We ran DFT-PBE on Mn$_{5}$Ge$_{3}$C (space group P6$_{3}$/mcm, No. 193) and found that its maximum local magnetic moment is 2.09 μ_B, its magnetisation μ$_{0M}$ is 1.07 T, its modulus of the electron spin polarization P(E$_{F}$) is 2 % and its E(lowest non-FM order) − E(FM) is 16 meV per magnetic atom.

We ran r²SCAN+rVV10 on the lithium manganese iodide Li$_{2}$MnI$_{4}$ (space group Cmmm, No. 65) and found that its magnetic moment per atom is 0.00 μB per atom.